crystal  space group  case  method  result
monoclinic Ti2Ni7  C2/m  -  SevenNet-l3i5 (machine-learned potential)  lowest optical phonon at the zone centre (negative if imaginary) 35.83 cm⁻¹
cubic LiNbOsSn  F-43m  -  optB88-vdW  lowest optical phonon at the zone centre (negative if imaginary) 166.7 cm⁻¹
In5AlAs2P4  P1  +1% biaxial strain in the (010) plane, other dimensions held  r2SCAN  hole mass (harmonic mean over directions) 0.199 m_e; energy relative to the unstrained cell 2.396 meV/atom; mean in-plane stress, positive in tension 1.496 GPa
tetragonal RbCuWO4  I-4  (001)-plane biaxial strain: +3%, cell clamped out of plane  r2SCAN  calculated smallest direct gap 2.006 eV
rhombohedral TaSe2  R-3m  -1.6% isotropic strain within the (0001) plane  r2SCAN+D3(BJ)  strain normal to the (0001) plane 0.691 %
Mn3FePd4  P2/m  -  PET-OMat-S (machine-learned potential)  volume 14.8 Å³ per atom
rhombohedral InGaAl5Sb7  R3m  -  HSE06  calculated band gap 0.99 eV
karrooite (MgTi2O5)  -  (010)-plane biaxial strain: +1.6%, cell clamped out of plane  r2SCAN  energy relative to the unstrained cell 6.725 meV/atom; mean in-plane stress, positive in tension 6.182 GPa